{"formula": "antiperovskite AgMn3N (1 1 0) surface", "case": "outermost layer MnAgN, subsurface 2 Mn", "xc": "DFT-r2SCAN", "work function φ [eV]": 3.7}